Simulation summary

According to HSE06, CH3 added to a Si dangling bond backed by two N and one O, near the interface between Si4O5N2 and the (001) face of Si (a-Si4O5N2 side of interface 1, d = 1.9 Å) (remark: one site in one model; shallow levels aren't counted; a lower structure may be missing) has a q for all EF within the Si band gap of 0.00 e.

According to PBEsol, the band of the O-H stretch of hydrogen-bonded OH bonded to two Hf (one mode per cell) at the reacting site before the step O-H* + InMe3 → O-InMe2* + CH4 on hydroxylated monoclinic HfO2(-111), with 2.3 terminal OH and 2.3 bridging OH per nm² (1.3 nm² cell) (remark: such values missed their lab check in r2SCAN+rVV10) has an ω_harm of 2687 cm⁻¹.

According to ωB97M-V//r2SCAN+rVV10, the reaction La(C2H5)* + Cl* + C2H6(g) → La(C2H5)2* + HCl(g) at a top La atom (originally bonded to 8 Cl) on LaCl3(10-10) (1.96 nm² cell) (remark: not checked against measurements) has a reaction energy ΔE for taking up the ligand of 2.96 eV.

According to r²SCAN, an O atom (bonded to 1 Ga and 3 Zn; to 1 Ga and 2 Zn without the defect; 3.61 Å from the defect) at interstitial H (charge -1; as a hydroxyl; nearest metals Zn at 2.4 Å, Zn at 2.5 Å, Zn at 2.5 Å, Zn at 2.6 Å and Ga at 2.8 Å) in amorphous GaZnO_x (Ga/Zn = 1/5) (remark: not checked against measurements; a learned potential made the glass; metals trap two of the electrons, and in HSE06 such forms are almost never as stable as charge +1; includes a lasting rearrangement of the glass; without the cell's charged background, about 0.2 eV higher per unit of positive charge; with the core hole its sign may differ) has an O 1s binding energy shift without final-state effects, relative to the O average in the defect-free film of -0.35 eV and an initial-state ΔBE(O 1s) vs. the same atom without the defect of -0.03 eV.

At the RPBE on rescaled r2SCAN geometries level, a free-standing (0001) slab, 2.06 nm thick, of Pd2Al3 intermetallic [P-3m1] ([11-20] transport at 300 K, 20 atomic layers, two Al-terminated surfaces with an as-cut outer Al–Pd interlayer distance of 1.02 Å) (remark: not checked against measurements) shows a conductance per unit width in the ballistic limit (Fermi energy shifted by -0.2 eV) of 15.4 G₀/nm, a conductance per unit width in the ballistic limit (Fermi energy shifted by -0.1 eV) of 14.0 G₀/nm, a conductance per unit width in the ballistic limit (Fermi energy shifted by +0.1 eV) of 13.8 G₀/nm and a conductance per unit width in the ballistic limit (Fermi energy shifted by +0.2 eV) of 14.0 G₀/nm.

According to HSE06, Zn on Cu's site next to Zn on Cu's site in Cu2O [Pn-3m] (in its lowest form at each charge) (remark: the pair may not be bound; not checked against measurements) has a ΔEf (q = +2, EF = E_VBM) at a hydrostatic volume change ΔV/V0 = -1.5% of 46 meV, a ΔEf (q = +2, EF = E_VBM) at a hydrostatic volume change ΔV/V0 = +1.5% of -47 meV, a formation energy shift for q = +2 at EF = EV under -2% in-plane biaxial strain on (001), energetically preferred orientation of 115 meV, a formation energy shift for q = +2 at EF = EV under +2% in-plane biaxial strain on (001), energetically preferred orientation of 157 meV, a ΔE_form (-1% strain, uniaxial stress ∥ [110], q = +2, EF at VBM, most stable orientation) of 47 meV and a ΔE_form (+1% strain, uniaxial stress ∥ [110], q = +2, EF at VBM, most stable orientation) of 24 meV.

At the r²SCAN level, cleavage along the (110) plane of SrO (strontium oxide) [Fm-3m] (stepped cleavage surface, 5.16 Å × 7.30 Å surface cell) (remark: not checked against measurements) shows a relaxed work of separation W_sep for the lowest-energy structure found with r2SCAN (both surfaces combined) of 1.963 J/m².

At the ωB97M(2) with measured sublimation enthalpies level, the reaction WOF4(g) + 2 HCHO(g) → W(s) + CO2(g) + CO(g) + 4 HF(g) (remark: the same calculation in ωB97M-V missed its lab check) shows an enthalpy of reaction at 298 K of 1.42 eV.

According to PBEsol on HSE06 geometries, Al on Ga's site next to Fe on Ga's site in β-Ga2O3 [C2/m] (charge +1, spin 2, on the Ga site with 6 O at a mean 2.00 Å and the Ga site with 6 O at a mean 2.00 Å, about C1 symmetry, nucleus: O with 1 Fe at 1.86 Å and 2 Ga at 1.88 to 1.89 Å, 1.86 Å from the atom with the most spin) (remark: the ground state is unsure) has an isotropic part of the ¹⁷O hyperfine tensor of -5.12 MHz, an anisotropic ¹⁷O hyperfine coupling constant b (A∥ = a + 2b) of -3.91 MHz, a ¹⁷O quadrupolar coupling constant CQ of 5.79 MHz and a local spin population from Voronoi analysis of 0.107 electrons.

At the r2SCAN+rVV10 level, the band of the N-H stretch of hydrogen-bonded NH2 bonded to Hf and Si (the lower in wavenumber of 2 such; one mode per cell) at the reacting site before the step N-H* + N-Hf(NH2)3* → (N)2Hf(NH2)2* + NH3 (earlier: HfCl4 binds at N-H and loses Cl as HCl, then NH3 replaces the grafted group's Cl with NH2, releasing HCl (three times)) on β-Si3N4(0001) (NH2: 6.0 nm⁻², NH: 6.0 nm⁻²) (cell area 1.5 nm²) (remark: such values missed their lab check in r2SCAN+rVV10; rough for a hydrogen-bonded group) shows a Morse-corrected vibrational frequency of 3082 cm⁻¹.

According to HSE06-D3(BJ)//r2SCAN+rVV10, the reaction O-WCl4* + BH3 → O-WHCl3* + BH2Cl (ligand swap with a co-reactant; following O-H* + WCl5 → O-WCl4* + HCl; the grafted W is bonded to one O and one OH of the surface) on alpha-cristobalite SiO2 (101) surface, single silanol coverage 4.9 /nm² (1.63 nm² surface cell) (remark: not checked against measurements; a lower path may exist) has a forward reaction barrier from the adsorbed state of 0.74 eV, an ETS relative to separated reactants of -0.37 eV, a reverse barrier (from the adsorbed state) of 0.66 eV and an overall activation energy, largest rise from any state to a later one, with desorption included of 1.04 eV.

According to HSE06 ΔSCF, a Ga atom (bonded to 1 H at 1.68 Å and 3 N at 1.91 to 1.93 Å; bonded to the added H; 0.9 Å into the GaN from the interface at the Ga face (0001) of GaN) at an N vacancy with added H (charge 0; 0.9 Å into the GaN from the interface at the Ga face (0001) of GaN) in a stack of epitaxial Al0.25Ga0.75N on GaN(0001) with no misfit strain relaxation (remark: atoms' shifts narrowly missed their lab check; one small model of the interface; the alloy is an ordered stand-in) has a Ga 2p XPS chemical shift relative to the average binding energy inside defect-free GaN of 0.42 eV.

According to LAK on r2SCAN geometries, an H atom (neighbours In at 1.81 Å (which has 4 O), In at 2.15 Å (5 O); nearest O at 2.58 and 2.64 Å) at an O vacancy holding one H (charge +1; as H on metal; the missing O was bonded to 3 In; nearest metals In at 2.0 Å, In at 2.3 Å, In at 2.4 Å, In at 3.1 Å and In at 3.2 Å) in amorphous InZnO_x (In/Zn = 2/1) (remark: such values missed their lab check, which had only other elements; a learned potential made the glass; the structure isn't a minimum in HSE06) has a ²H quadrupolar coupling constant (C_Q) of 0.043 MHz and an electric-field-gradient (EFG) asymmetry η of 0.63.

At the optB88-vdW//rev-vdW-DF2 level, atomic P adsorbed on Al-terminated Ni2Al3(10-11) (remark: the same calculation in rev-vdW-DF2 missed its lab check) shows an energy of formation from PH3(g) and H2(g) of -2.07 eV.

At the ωB97M-V/SMD//B3LYP-D4 level, the aqueous oxidation of the Si-Si bond of SiH2(NH2)-SiH3 (a cluster model of silicon-rich nitride) by peracetic acid (multistep oxidation in 1 M etchant with 3 extra explicit solvent waters) (remark: this method missed its lab check; no saddle was found, so a constrained structure stands in for it) shows a ΔE_elec of TS1 (Si-O formation) vs. separated reactants of -33.8 kJ/mol.

According to rev-vdW-DF2, the reaction Si2Cl6* → 2 SiCl3* on Co/Si-terminated CoSi(100) precovered with 0.6 iPr-dad per nm² (1.56 nm² cell, iPr-dad: 1,4-diisopropyl-1,4-diazabutadiene) (remark: the saddle is mainly another motion than the bond's breaking; further bonds break past the saddle) has a TS bond distance of the cleaving Si–Si bond of 2.56 Å, a ν_imag of the transition state (magnitude, slab frozen) of 67 cm⁻¹, a net Bader charge on the adsorbate in the activated complex of -0.94 e and a zero-point energy contribution to the forward activation barrier of -0.04 eV.

According to HSE06 ΔSCF on r2SCAN geometries, a Ga atom (neighbours O at 1.82, 1.84, 1.90 and 1.94 Å; nearest metal Zn at 2.84 Å; 3.3 Å from the defect) at interstitial H (charge +1; as a hydroxyl; nearest metals Ga at 2.3 Å, Ga at 2.6 Å, Ga at 2.7 Å, Ga at 3.1 Å and Ga at 3.3 Å) in amorphous GaZnO_x (Ga/Zn = 2/1) (remark: not checked against measurements; a learned potential made the glass; includes a lasting rearrangement of the glass; without the cell's charged background, about 0.2 eV higher per unit of positive charge) has a XPS chemical shift ΔEb of the Ga 2p level relative to its mean in the defect-free film of 0.24 eV.

At the r2SCAN+rVV10 level, a free-standing (111) slab of nonpolar orthorhombic (Pbcn) ZrO2 with 5 cation layers (indexing cell 5.0 Å × 5.6 Å × 5.2 Å, HF uptake of 1 per 48 Å² per side) (remark: not checked against measurements; the Pbcn crystal isn't quite a minimum; it may have no barrier to the lower form; sensitive to the arrangement of H; only metastable) shows a mean nearest-neighbor cation–anion distance in cation layer 1 from the face with higher E_vac of 2.123 Å, a mean nearest-neighbor cation–anion distance in cation layer 2 from the face with higher E_vac of 2.127 Å, a mean nearest-neighbor cation–anion distance in cation layer 3 from the face with higher E_vac of 2.121 Å, a mean nearest-neighbor cation–anion distance in cation layer 4 from the face with higher E_vac of 2.105 Å and a mean nearest-neighbor cation–anion distance in cation layer 5 from the face with higher E_vac of 2.086 Å.

According to r²SCAN, a free-standing (110) slab, 0.47 nm thick, of HfSi2 (hafnium silicide) [Cmcm] ([1-10] transport at 300 K, 8-atomic-layer slab with two Si-terminated surfaces, each cleaved 0.38 Å above the underlying Si layer) (remark: not checked against measurements) has a ballistic conductance divided by width (Gb/W) of 1.80 G₀/nm, a Sharvin conductance per unit cross section GSh/A of 0.294 ×10¹⁵ S/m², a ratio of ballistic conductance per cross-sectional area to that of the bulk of 1.21 and a relative conductivity σ/σ_bulk (constant-τ approximation, same τ for both) of 0.992.

At the LAK on r2SCAN geometries level, an O atom (bonded to 1 In and 3 Zn; 3.21 Å from the defect) at an O vacancy holding two H (charge +2; as one H on metal and a hydroxyl; the missing O was bonded to 4 Zn; nearest metals Zn at 1.9 Å, Zn at 2.0 Å, Zn at 2.2 Å, Zn at 2.4 Å and Zn at 2.7 Å) in amorphous InZnO_x (In/Zn = 1/5) (remark: such values missed their lab check; a learned potential made the glass) shows a C_Q(¹⁷O) of -1.70 MHz.

At the r²SCAN level, interstitial O near the interface of amorphous SiO2 on amorphous InGaZnO4 (1.2 Å into the amorphous InGaZnO4 from interface 1, bonded to 1 In + 1 O at charge +2, bonded to 2 Ga + 1 In at charge -2, Fermi level at the VBM of amorphous InGaZnO4, against O2 molecules) (remark: one site in one model; not checked against measurements) shows a ΔHf (q = +1) of 0.76 eV and a ΔHf (q = -1) of 2.38 eV.

According to ωB97M-V/SMD//B3LYP-D4, the aqueous AlCl2(H2O)-AsH2 + HBr reaction (Al–As cleavage, AlAs cluster model) (3 additional explicit water molecules, 1 M pre-associated etchant, alternative to the lowest pathway found, incoming group binds to the metal first) (remark: this method missed its lab check; the metal has fewer neighbors than in many solids, so may react far more easily than its film; the metal may hold too few waters; ωB97M-V's barriers on metals are below measured ones) has a Gibbs free energy barrier at 25 °C (largest rise from the reactants or any preceding minimum) of 47.2 kJ/mol.

At the r²SCAN level, Al on Zn's site next to P on Te's site in ZnTe [F-43m] (charge 0, C3v symmetry, local vibrational mode: the 4th highest of 6 found about its light atoms, shared by the defect's Al and P) (remark: the defect has a further local mode, which wasn't calculated; further local modes may be missing) shows a proportion of the vibrational mode's kinetic energy localised on the phosphorus of the defect of 0.28, a proportion of the vibrational mode's kinetic energy localised on the aluminum of the defect of 0.27, a mode KE fraction on one Zn at 2.36 Å from defect P (max. of 3 values) of 0.12, a 2nd largest fractional contribution to the mode kinetic energy among the 3 Zn neighbours 2.36 Å away from the P of the defect of 0.12, a kinetic energy fraction of the mode localised on the 3rd largest contributor of the 3 Zn neighbours at 2.36 Å from the defect P of 0.12 and a tilt of the defect P atom's oscillation direction away from ⟨111⟩ of 0 °.

According to HSE06, As on Ga's site with added H near the interface of Al2O3 on As-terminated In0.5Ga0.5As(001) (2.3 Å beneath the top (001) surface of In0.5Ga0.5As, As-terminated, in contact with Al2O3, interface 1) (remark: one site in one model; shallow levels aren't counted) has a stable charge state for EF from EV to EC in In0.5Ga0.5As of 1 e.